* rhombohedral Sb2Se3 in R-3m, neutral Se vacancy (6-fold site), 35-atom cell, Se-rich: r2SCAN+rVV10 (remark: doubtful: it includes the strain energy of another functional's geometry) ΔE_f 1.83 eV
* hexagonal SrCuSb in P6_3/mmc, neutral vacancy on the copper sublattice (VCu), 24-site supercell, all Δμ = 0 relative to the elemental phases: GGA-PBEsol ΔE_f 0.28 eV
* Sc4AlN5 in R-3m, neutral Al-on-Sc antisite (site 1 of 2), 40-atom cell, from the pure elements: SevenNet-l3i5 (machine-learned potential) ΔE_f 2.13 eV
* orthorhombic Ga2Al2P3As in Pmm2, neutral aluminum antisite on the phosphorus site (AlP) (site 1 of 2), 32-site supercell, all Δμ = 0 relative to the elemental phases: GGA-PBE ΔE_f 3.53 eV
* W4S3O5, neutral vacancy on the oxygen sublattice (VO) (site 3 of 4) in a sheet, 36-site supercell, all Δμ = 0 relative to the elemental phases: r²SCAN ΔE_f 4.53 eV
* NbSnS3Se in P3m1, neutral S vacancy (site 1 of 3), 24-atom cell, from the pure elements: PBE+D3(BJ) ΔE_f 1.79 eV
* TiMoAl6 in C2/m, neutral Al vacancy (next to 8 Al, 1 Mo and 3 Ti), 24-atom cell, from the pure elements: r²SCAN ΔE_f 2.44 eV
* rhombohedral Sc2In2AlN5 in R3m, neutral indium antisite on the aluminum site (InAl), 40-site supercell, all Δμ = 0 relative to the elemental phases: GGA-PBE (remark: doubtful: it includes the strain energy of another functional's geometry) ΔE_f 3.44 eV